{"formula": "diamond (carbon)", "case": "substitutional Cu (Cu_{C})", "xc": "DD-RSH-CAM", "remark": "this method missed its lab check on levels", "zero phonon line (hole capture at charge -1) [eV]": 2.91, "relaxation energy (hole capture at charge -1) [eV]": 0.19, "mean phonon energy (hole capture at charge -1) [meV]": 102, "lower bound on the Huang Rhys factor (hole capture at charge -1)": 1.9, "classical barrier to nonradiative capture (hole capture at charge -1) [eV]": 9.53, "emission peak if radiative (hole capture at charge -1) [eV]": 2.72}
{"formula": "dissociation of adsorbed CH3NHCH2CH2 into adsorbed CH3NHCH2CH and H on Ni(111)", "xc": "optB88-vdW//rev-vdW-DF2", "remark": "the same calculation in rev-vdW-DF2 missed its lab check", "activation barrier from the adsorbed reactant [eV]": 0.61}
{"formula": "Br atom loss from gaseous NiClBr to form NiCl", "xc": "PBE0-D3(BJ)//ωB97X-D3(BJ)", "remark": "not checked against measurements", "bond dissociation energy at 0 K [eV]": 3.37}
{"formula": "the reaction TiF* → Ti* + F* on Si/Ti-terminated C54-TiSi2(131) (axes a < b < c)", "xc": "harmonic transition-state theory on RPBE//rev-vdW-DF2", "log10 of the forward rate constant in s⁻¹ (200 °C)": 0.8, "log10 of the forward rate constant in s⁻¹ (300 °C)": 2.9, "log10 of the forward rate constant in s⁻¹ (400 °C)": 4.5, "log10 of the backward rate constant in s⁻¹ (300 °C, per site at unit coverages)": 7.0}
{"formula": "CH2CHCHC adsorbed on Rh(211)", "xc": "RPBE//rev-vdW-DF2", "remark": "the same calculation in rev-vdW-DF2 missed its lab check", "formation energy (against CH4(g) and H2(g)) [eV]": 4.27}
{"formula": "gas-phase reaction FeCpI(CO)2 → FeI(CO)2 + Cp", "xc": "ωB97M(2)//PBE0-D3(BJ)", "remark": "not checked against measurements; far from the other functionals; a ground state's spin is unsure", "bond dissociation enthalpy at 298 K [kJ/mol]": 501.9}
{"formula": "the aqueous equilibrium [GaF2(H2O)4]⁺ ⇌ [GaF2(OH)(H2O)3] + H⁺", "xc": "PBE0-D3(BJ)/SMD//B3LYP-D4 with 12 explicit outer waters", "remark": "the same calculation in ωB97M-V/SMD missed its lab check; the method's mean absolute error on like measurements is 2.2 log units", "pKa at 25 °C": 4.9}
{"formula": "surface reaction CH2CCHC(CH2)O(ads) → CH2C(O)CHCCH(ads) + H(ads) on ScSi(010) with mixed Sc/Si termination (c < a < b)", "xc": "harmonic transition-state theory on rev-vdW-DF2", "remark": "this method missed its lab check on barriers", "log10 of the forward rate constant in s⁻¹ (200 °C)": 2.5, "log10 of the forward rate constant in s⁻¹ (300 °C)": 4.2, "log10 of the forward rate constant in s⁻¹ (400 °C)": 5.5, "log10 of the backward rate constant in s⁻¹ (300 °C, per site at unit coverages)": 3.7}